Calculations on a surface Ti atom (bonded to 10 Si; 2.1 Å below the surface's top heavy atom; one of 4 alike) of bare C54-TiSi2(001) with RPBE ΔSCF on r2SCAN+rVV10 geometries (remark: its lab check passed, but had no case like this; the thin slab distorts; the surface is metastable, as it has a lower form) yield a XPS chemical shift of Ti 2p3/2 from the substrate component of 0.30 eV. Calculations on a surface Ti atom (bonded to 5 N, and to Cl of the adsorbate; 0.1 Å below the adsorbate-free surface's top heavy atom) beside intact adsorbed AlMe2Cl on bare TiN(100) (coverage 0.86 per nm²) with r2SCAN ΔSCF on r2SCAN+rVV10 geometries (remark: its lab check passed, but had no case like this) yield a XPS chemical shift of Ti 2p3/2 from the substrate component of 0.09 eV, an initial-state contribution to the Ti 2p3/2 core-level shift relative to the substrate peak of 0.19 eV and a core-hole screening contribution to the Ti 2p3/2 BE shift relative to the substrate signal of -0.10 eV. With HSE06 ΔSCF on r2SCAN+rVV10 geometries, we obtain for a surface Ti atom (bonded to 5 O, and to O of the adsorbate; 0.7 Å below the adsorbate-free surface's top heavy atom) beside the adsorbed product of the step MoO2Cl2 → MoO2Cl* + Cl* on TiO₂(101) (anatase, clean surface) (areal coverage of 0.86 per square nanometer) (remark: its lab check passed, but had no case like this; the product may have lower forms; less sure for a transition metal in a compound) a XPS chemical shift of Ti 2p3/2 from the substrate component of -0.05 eV.